Calculated properties

compound  space group  system  method  result
dolomite-type SrB2SnO6  R-3  +3% biaxial strain in the (0001) plane  HSE06@PBE  calculated VBM–CBM gap 5.1 eV
tantalum arsenide  I4$_{1}$md, no. 109  +1.6% biaxial strain in the (001) plane, other dimensions held  GGA-PBEsol  energy relative to the unstrained structure 12.02 meV/atom; avg. in-plane stress (+ = tension) 6.970 GPa